Calculated properties

Task: estimate the r2SCAN+rVV10 result for the reaction H2O(g) → OH* + H* (dissociative adsorption) at neighbouring atoms of two dimers in one row (bare Si and bare Si) on otherwise H-covered Si(001)-2×1 (2.36 nm² cell) (remark: not checked against measurements).
Answer: precursor-state adsorption energy before reaction (negative = bound) -0.70 eV and energy of reaction, from isolated reactants to product -2.90 eV

Q: What does r2SCAN meta-GGA give for an O atom (bonded to 1 Ga and 3 Zn; 2.93 Å from the defect) at an O vacancy holding one H (charge +1; as H on metal; the missing O was bonded to 2 Ga and 1 Zn; nearest metals Zn at 1.9 Å, Ga at 1.9 Å, Ga at 1.9 Å, Ga at 3.2 Å and Ga at 3.4 Å) in amorphous indium gallium zinc oxide with an atomic ratio of In:Ga:Zn = 1:1:4 (remark: such values missed their lab check; a learned potential made the glass)?
A: The NQCC C_Q for ¹⁷O is -3.14 MHz and the quadrupolar asymmetry parameter ηQ is 0.26.

Task: estimate the r2SCAN-D4//ωB97X-D3(BJ) result for gaseous SiH(NH2)3 (name: triaminosilane) (remark: not checked against measurements).
Answer: IE_v 8.73 eV and adiabatic ionization potential 8.33 eV

Q: What does RPBE//rev-vdW-DF2 give for the reaction CHNH* → CH* + NH* on Si-terminated hexagonal MoSi2(10-11) (remark: not checked against measurements)?
A: The reaction energy with each species adsorbed separately is -0.37 eV.

Q: What does r2SCAN+rVV10 give for tetrakis(dimethylamido)titanium adsorbed on a full inhibitor layer of (dimethylamino)trimethylsilane (bound by SiMe3(NMe2) → SiC5H14N* + ½ H2; 1.9 per nm²), less one molecule per cell, on bare Ru(0001) (1.57 nm² cell) (remark: not checked against measurements)?
A: The molecular E_ads, negative for exothermic adsorption is -2.00 eV.

Task: estimate the r2SCAN+rVV10 result for Sn-doped, O-deficient polar orthorhombic Pca2_1 ZrO2 with Sn on 3.12% of cation sites and uncompensated vacancies on 3.12% of O sites (stress-free, Zr31SnO62 SQS supercell, one configuration) (remark: not checked against measurements).
Answer: computed bandgap (counting any defect levels) 1.82 eV

Task: estimate the rev-vdW-DF2 result for SiF3CH3 dissociation into CH3 and SiF3 on the Si-terminated (011) surface of MnP-type RhSi (lattice axes b < a < c) (remark: not checked against measurements).
Answer: reaction energy with each species adsorbed separately -0.80 eV

Task: estimate the r2SCAN meta-GGA result for an In atom (bonded to 6 O; to 5 O without the defect; 3.80 Å from the defect) at interstitial H (charge -1; as H on metal; nearest metals Ga at 1.6 Å, Zn at 1.8 Å, Zn at 2.9 Å, Ga at 3.1 Å and Zn at 3.5 Å) in InGaZnO4 in the amorphous phase (remark: not checked against measurements; a learned potential made the glass; usually not the lowest form at this charge; includes a lasting rearrangement of the glass; without the cell's charged background, about 0.2 eV higher per unit of positive charge; with the core hole its sign may differ).
Answer: In 1s binding energy shift in the initial-state approximation, relative to the In mean in the pristine film -0.23 eV and initial-state In 1s core-level shift (CLS) from the same atom's binding energy in the pristine structure -0.22 eV

Q: What does transition-state theory on r2SCAN+rVV10 give for the reaction B-C + H2 → B-H + H-C of one molecule with one B-C bond in amorphous SiBCN with 8 at.% H (Si28B24N54C8H10 model) (at one 1.42 Å bond picked for a low product, with the attacked B bonded to 1 N and 1 C, and the leaving C to 1 B and 2 Si at angles of 117° and 125° to the bond) (remark: not checked against measurements; the glass is a bond-switching model; other bonds change too; this glass's gap and easiest reactions may be those of defects; the attacked bond doesn't fully break; no tunnelling or back reaction)?
A: The intrinsic rate constant at 400 °C with the molecule in place at the bond (log10 of the value in s⁻¹) is -0.4, the log₁₀ k_eff (effective rate per bond in s⁻¹, equilibrium with 1 bar gas, 400 °C) is -3.1, the intrinsic rate constant at 900 °C with the molecule in place at the bond (log10 of the value in s⁻¹) is 3.9 and the log₁₀ k_eff (effective rate per bond in s⁻¹, equilibrium with 1 bar gas, 900 °C) is 1.0.

Task: estimate the rev-vdW-DF2 result for SiH2F(ads) → SiHF(ads) + H(ads) on the Ir(211) surface (remark: the saddle is mainly another motion than the bond's breaking).
Answer: transition-state Si–H bond length for the bond being broken 1.51 angstrom, transition-state imaginary-mode wavenumber with immobile slab atoms, sign dropped 177 1/cm, q_Bader(ads) at the TS 0.27 e and ZPE correction to Ea,fwd -0.03 eV

Task: estimate the r2SCAN meta-GGA result for a Cr substitutional on La in hexagonal lanthana (ground-state configuration in each charge state) (remark: not checked against measurements).
Answer: relaxation volume of the defect with charge -1, electron chemical potential at the VBM -3.8 Å^3 and relaxation volume of the defect with charge -1, electron chemical potential at the CBM -4.1 Å^3

Task: estimate the LAK on r2SCAN geometries result for an O atom (bonded to 2 In and 2 Zn; 2.97 Å from the defect) at interstitial H (charge +1; as a hydroxyl; nearest metals Zn at 2.2 Å, In at 2.5 Å, In at 2.6 Å, In at 2.7 Å and In at 2.9 Å) in amorphous indium gallium zinc oxide with an atomic ratio of In:Ga:Zn = 10:1:1 (remark: such values missed their lab check; a learned potential made the glass).
Answer: NQCC C_Q for ¹⁷O 1.74 MHz

Q: What does HSE06 ΔSCF on r2SCAN+rVV10 geometries give for a Si atom (in C5H13O2Si; bonded to 2 O and C, and to N of the surface) of the adsorbed product of the step N-H* + Si(nPr)(OMe)3 → N-Si(nPr)(OMe)2* + MeOH on Si3N4(0001) (β phase, NH2: 6.0 nm⁻², NH: 6.0 nm⁻²) (coverage 0.67 × 10¹⁴ cm⁻²) (remark: its lab check passed, but had no case like this; the product may have lower forms)?
A: The Si 2p3/2 XPS binding energy referred to the vacuum level of the surface before adsorption and calibrated to a single measured peak is 105.61 eV and the Si 2p3/2 CLS relative to the substrate component is 0.93 eV.

Q: What does transition-state theory on r2SCAN-D4//PBE0-D3(BJ) give for the gas-phase reaction SiH3Cl + H2O → SiH2Cl(OH) + H2 (remark: not checked against measurements; the barrier from the reactants' complex may be much higher)?
A: The log10 of the effective first-order rate constant in s⁻¹ for 100 Pa of coreactant at 200 °C is -9.7, the log10 of the effective first-order rate constant in s⁻¹ for 100 Pa of coreactant at 300 °C is -7.4 and the log10 of the effective first-order rate constant in s⁻¹ for 100 Pa of coreactant at 400 °C is -5.8.

Task: estimate the DFT (PBEsol) result for Zn-Ti co-doped wurtzite AlN with 25% Zn and 25% Ti on the cation sites (unstressed single-domain crystal, disorder represented by a single Al24Zn12Ti12N48 quasirandom cell) (remark: not checked against measurements).
Answer: elastic tensor component C11 294 GPa, elastic tensor component C12 139 GPa, elastic tensor component C13 126 GPa, elastic tensor component C33 248 GPa and elastic tensor component C44 79 GPa

Q: What does RPBE on rescaled rev-vdW-DF2 geometries give for subsurface interstitial O under the Al/Sc-terminated Al3Sc(111) surface (1.1 O atoms/nm², most stable site 2.15 to 4.3 Å deep) (remark: the same calculation in rev-vdW-DF2 missed its lab check on pure metals)?
A: The ΔE_abs of O vs. gas-phase H2O − H2 (negative = exothermic) is -0.28 eV and the energy relative to the adsorbed state O* is 1.53 eV.

Task: estimate the RPBE ΔSCF on r2SCAN+rVV10 geometries result for a C atom (bonded to H and 2 C) of gaseous propene (isolated gas-phase molecule).
Answer: C 1s photoelectron peak position on a vacuum-referenced binding-energy scale calibrated with one experimental line 290.70 eV and ΔEB(C 1s) relative to C bound to 4 H in CH4(g) -0.14 eV

Task: estimate the HSE06 hybrid DFT result for Ta at an interstitial site in monoclinic hafnia in P21/c, no. 14 (net magnetization 1 μB (q = -2), 0 μB (q = -3)) (remark: one charge is never the lowest (negative U)).
Answer: ΔQ (-2/-3) 5.75 amu^½ Å and maximum atomic displacement between charge states -2 and -3 0.35 angstrom

Q: What does ωB97M-V/SMD//B3LYP-D4 give for the hydrolysis of the Si-Si bond in SiH2(OH)-SiH3 (a cluster model of silicon) in aqueous solution (3 additional explicit water molecules, pure water, direct pathway without an adduct) (remark: this method missed its lab check; in ωB97M-V/SMD it lies below a neighboring minimum, so is no barrier from that side)?
A: The ΔG(TS2, 2 H transfers) vs. separated reactants at 25 °C is 76.2 kJ/mol.

Q: What does r2SCAN on r2SCAN+rVV10 geometries give for a free-standing (101) film of 10 cation layers cut from polar orthorhombic (Pca21) ZrO2 (polar axis c, bare, faces named by its polarization as cut) (remark: not checked against measurements)?
A: The ΔE_bulk of the parent phase relative to the m-phase (P21/c) is 50.0 meV per cation.

Q: What does ωB97M-V/C-PCM//B3LYP-D4 give for the aqueous cleavage of the Ge-O bond of GeH2(SiH3)-OH (a cluster model of SiGe) by HF with H3O⁺ (3 further explicit waters, etchant at 1 mol/L, its parts already together, associative path) (remark: this method missed its lab check; no saddle was found, so a constrained structure stands in for it)?
A: The relative Gibbs energy of TS1 (Ge-F bond forming and H transfer, 25 °C, separated reactants taken as zero) is 28.6 kJ/mol and the Gibbs energy of the Ge–O cleavage transition state (TS2) at 25 °C measured from the reactants at infinite separation is 14.6 kJ/mol.

Q: What does r2SCAN meta-GGA give for an O atom (bonded to 4 In; to 3 In and 1 Zn without the defect; 2.59 Å from the defect) at an O vacancy holding two H (charge 0; as two H on metals; the missing O was bonded to 3 In and 1 Zn; nearest metals In at 2.0 Å, In at 2.5 Å, Zn at 2.5 Å, In at 2.7 Å and In at 2.8 Å) in amorphous indium gallium zinc oxide with an atomic ratio of In:Ga:Zn = 5:1:3 (remark: such values missed their lab check; a learned potential made the glass; includes a lasting rearrangement of the glass)?
A: The NQCC C_Q for ¹⁷O is 3.88 MHz and the quadrupolar asymmetry parameter ηQ is 0.56.

Q: What does r2SCAN+rVV10 give for a Se vacancy near the interface of h-BN on monolayer WSe2 (1.6 Å into the monolayer WSe2 from interface 2, at a site bonded to 3 W, Fermi level at the VBM of monolayer WSe2, against trigonal Se) (remark: one site in one model; includes a wider rearrangement of the stack; not converged with the cell's size; not checked against measurements)?
A: The E_f (q = -2) is 5.94 eV.

Q: What does r2SCAN meta-GGA give for Ti at the Σ3 (112)[1-10] symmetric tilt grain boundary in fcc Al (substituting for Al, 2.56 solute atoms per nm²) (remark: the solute changed the boundary's structure)?
A: The minimum Ti–Al separation is 2.75 angstrom and the grain boundary expansion relative to the clean boundary, measured along the boundary normal is -0.17 angstrom.

Q: What does HSE06 hybrid DFT give for the Al–vacancy complex (Al_Ti–v_O) in anatase titania (ground-state configuration in each charge state) (remark: not checked against measurements)?
A: The transition level ε(2+/1+) measured from the VBM is 0.62 eV, the pressure coefficient of ε(+2/+1) − EV is -14 meV/GPa and the pressure dependence of the (+2/+1) level depth below EC, d(EC − ET)/dP is 13 meV/GPa.

Q: What does rev-vdW-DF2 give for an adlayer of dmap on Si-terminated NiSi2(111) (1.54 nm² cell, dmap: 1-dimethylamino-2-propoxide)?
A: The WF at 4.6 per nm² is 3.45 eV and the mean atoms-in-molecules (Bader) net charge per adsorbate at 4.6 per square nanometre is -0.82 e.

Q: What does rev-vdW-DF2//r2SCAN+rVV10 give for the reaction Et2S → C2H5S* + C2H5* (Et2S = diethyl sulfide) on bare (110) face of tungsten (1.13 nm² supercell) (remark: r2SCAN+rVV10 missed its lab check on barriers)?
A: The ΔE‡ (from the adsorbed state) is 0.81 eV and the apparent barrier (transition state vs. separated reactants) is -1.35 eV.

Task: estimate the CCSD(T)//ωB97X-D3(BJ) result for the F⁻ + CF3CH⁺ (rearranged) ion-pair channel of gas-phase CF3CHF under electron impact (parent molecule: 1,2,2,2-tetrafluoroethyl radical) (remark: not checked against measurements).
Answer: minimum energy thermochemically required for the reaction at 0 K 9.58 eV

Task: estimate the HSE06 hybrid DFT result for W3Ni2N in P4132, no. 213 (at the r2SCAN equilibrium geometry).
Answer: ρ₀λ figure of merit in the constant-mean-free-path approximation 40.2 ×10⁻¹⁶ Ω m²

Q: What does optB88-vdW//rev-vdW-DF2 give for the reaction CC(O)CC(CF2)O* → CCCC(CF2)O* + O* on Al-terminated θ-CuAl2(001) (remark: the same calculation in rev-vdW-DF2 missed its lab check; the surface itself rearranges; only an estimate, as no saddle converged)?
A: The activation energy from the adsorbed reactant is 0.42 eV.

Q: What does G0W0 from r2SCAN + r2SCAN+rVV10 relaxation energies give for a K substitutional on Mo in 2H-molybdenum disulphide (remark: not converged with the cell's size; not checked against measurements)?
A: The transition level ε(0/1-) measured from the VBM is 0.33 eV.

Task: estimate the HSE06 + one-dimensional multiphonon theory result for a Tc substitutional on Ga in β-gallium(III) oxide in C2/m, no. 12 (Ga site in a shell of 6 O, mean radius 2.00 Å, charge states +2 and +1 with net moments of 2 μB and 3 μB respectively) (remark: the host also self-traps holes; the repulsion is overstated; such values missed their lab check badly, and real capture can be far faster).
Answer: hole-capture cross section of the +1 charge state at 300 K, direct multiphonon process 1.5e-20 cm², hole-capture cross section of the +1 charge state at 150 K, direct multiphonon process 5.9e-22 cm², hole-capture cross section of the +1 charge state at 450 K, direct multiphonon process 6.6e-20 cm², direct multiphonon rate coefficient for hole capture at T = 300 K into the defect with initial charge q = +1 9.4e-14 cm³/s and apparent activation energy Eσ for hole capture at charge +1, from the cross-section near 300 K 0.10 eV